First-principles data

optB88-vdW//rev-vdW-DF2 run on the reaction W(cyclo[CCHCHCHCHCH])(C6H6)* → W(C6H6)* + cyclo[CCHCHCHCHCH]* on Si-terminated tetragonal WSi2(112) (remark: the same calculation in rev-vdW-DF2 missed its lab check) finished: activation energy from the adsorbed reactant = 0.14 eV